Computed values

Task: estimate the DFT (LDA) result for ordered Mg₀.₅Zn₀.₅Cl₂ (No. 12).
Answer: calculated smallest direct gap 4.235 eV